Computed values

Task: estimate the HSE06 ΔSCF on r2SCAN+rVV10 geometries result for an Al atom (bonded to 2 C and Cl, and to O of the surface) of intact adsorbed AlEt2Cl on α-cristobalite SiO2(101) with 4.9 single silanols per nm² (coverage 0.61 per nm²) (remark: not checked against measurements).
Answer: core-level Al 2p3/2 binding-energy shift (relative to Al bonded to 2 C and Cl in gaseous AlEt2Cl) -1.15 eV

Q: What does r2SCAN on HSE06 geometries give for the Os_Si defect in beta-Si3N4 (charge +1, spin 1/2, about Cs symmetry, nucleus: Si with 4 N at 1.71 to 1.73 Å, 3.02 Å from the atom with the most spin, mean of 2 alike) (remark: the isotropic part lacks core polarization)?
A: The isotropic ²⁹Si hyperfine parameter A_iso is 4.87 MHz and the ²⁹Si dipolar hyperfine coupling T (A∥ = a_iso + 2T) is -0.62 MHz.

Task: estimate the harmonic transition-state theory on r2SCAN+rVV10//rev-vdW-DF2 result for the reaction Cu(acac)2* → Cu(CH3C(O)CHC(CH2)O)(acac)* + H* on Al/Cu-terminated θ-CuAl2(101) (acac: acetylacetonate) (remark: the same calculation in rev-vdW-DF2 missed its lab check on barriers; it probably has a faster way to split).
Answer: log10 of the forward rate constant in s⁻¹ at 200 °C 5.3, log10 of the forward rate constant in s⁻¹ at 300 °C 6.4, log10 of the forward rate constant in s⁻¹ at 400 °C 7.2, log10 of the reverse rate constant in s⁻¹ at 300 °C, per site at unit coverages 7.0 and log10 of the reaction probability per gas-surface collision at 300 °C 0.0

Q: What does DFT-r2SCAN give for Ga on Ge's site next to N on Ge's site in diamond-cubic Ge (space group Fd-3m) (at the measured lattice, charge 0) (remark: such values missed their lab check; one k-point can split like atoms by about 0.3 eV)?
A: The initial-state Ge 2p core-level shift (CLS) in binding energy vs. pristine bulk, mean over 3 atoms 2.6 Å from the defect centre is 0.81 eV, the initial-state Ge 2p core-level shift (CLS) in binding energy vs. pristine bulk, mean over 3 atoms 3.1 Å from the defect centre is -0.29 eV, the initial-state Ge 2p core-level shift (CLS) in binding energy vs. pristine bulk, mean over 5 atoms 4.0 Å from the defect centre is 0.10 eV, the initial-state Ge 2p core-level shift (CLS) in binding energy vs. pristine bulk, mean over 2 atoms 4.3 Å from the defect centre is -0.14 eV and the initial-state Ge 2p core-level shift (CLS) in binding energy vs. pristine bulk, mean over 3 atoms 4.8 Å from the defect centre is 0.09 eV.

Task: estimate the PBEsol on HSE06 geometries result for the Y_C defect in cubic diamond (C) (charge +2, spin 3/2, about C3v symmetry, nucleus: C with 3 C at 1.48 to 1.51 Å and 1 Y at 2.00 Å, with the most spin, mean of 3 alike) (remark: the ground state is unsure).
Answer: carbon-13 contact hyperfine coupling 23.7 MHz, dipolar part of the ¹³C hyperfine interaction, (A∥ − A_iso)/2 17.4 MHz and atomic spin population (Voronoi partitioning) 0.427 electrons

Task: estimate the DFT-r2SCAN result for P on S's site next to a vacancy of Mo in 2H-MoS2 (space group P63/mmc) (2H polytype, at the measured lattice, charge -3, atom: S with 1 P at 2.08 Å and 2 Mo at 2.42 Å, 1.9 Å from the defect).
Answer: S Bader charge q (ground state) -0.65 e and Δq_Bader(S) relative to the pristine bulk -0.03 e

Q: What does r2SCAN+rVV10 give for BaTiO3 perovskite with combined Bi_Ba and K_Ba substitution (1 and 1 per 8 f.u.) (lowest arrangement found, stress-free, space group Cm) (remark: not checked against measurements; functionals give different space groups)?
A: The computed energy gap is 2.18 eV.

Q: What does TASK on r2SCAN+rVV10 geometries give for a shorted capacitor of polar (Pca21) HfO2 (001) between W(110) electrodes (8 cation planes thick, bcc W strained to fit the film, abrupt single-domain model, polarization counted from cubic fluorite, with 1/2 O removed for each outermost cation at its top interface, polarized toward the top interface) (remark: the same calculation in HSE06 missed its lab check)?
A: The EC − EF at the interface that the polarisation points away from is 2.19 eV, the Schottky barrier for electrons ΦBn (P toward the contact) is 1.89 eV, the Φp (P pointing away from the interface) is 3.64 eV and the EF − EV at the interface that the polarisation points towards is 3.94 eV.

Task: estimate the ωB97M-V//ωB97X-D3(BJ) result for the entrance complex for the MoI3 + SiCl3I abstraction channel of the gas-phase MoI4 + SiCl3 reaction (quartet) (remark: not checked against measurements).
Answer: H − H(separated reactants) at 298 K -65.1 kJ mol⁻¹

Task: estimate the DFT-r2SCAN result for an O atom (bonded to 3 In and 1 Ga; 3.45 Å from the defect) at interstitial H (charge -1; as a hydroxyl; nearest metals In at 2.5 Å, In at 2.5 Å, In at 2.5 Å, Ga at 2.9 Å and Ga at 3.1 Å) in amorphous ternary oxide containing indium and gallium in a mole ratio of 1 to 2 (remark: such values missed their lab check; a learned potential made the glass; metals trap two of the electrons, and in HSE06 such forms are almost never as stable as charge +1; includes a lasting rearrangement of the glass; the sign means little, as η is near 1).
Answer: ¹⁷O quadrupole coupling C_Q (eQV_zz/h) -2.50 MHz and EFG asymmetry parameter η 0.97

Task: estimate the RPBE result for a single Sb atom adsorbed on Zn(0001) (remark: the same calculation in r2SCAN+rVV10 missed its lab check on barriers).
Answer: lowest-barrier direction's hop activation energy 0.166 eV

Q: What does rev-vdW-DF2 give for the reaction Ru(cyclo[CCHCHCHCH])(Cp)* → Ru(Cp)* + cyclo[CCHCHCHCH]* on Al/Ru-terminated RuAl(110) (remark: the barrier may be too low, as DFT didn't follow the whole path)?
A: The d(Ru–C) at the transition state for the bond being cleaved is 2.89 angstrom, the transition-state imaginary-mode wavenumber with immobile slab atoms, sign dropped is 8 cm^-1, the net adsorbate charge at the transition state from Bader analysis is -1.06 e and the zero-point energy correction to the forward activation energy is -0.08 eV.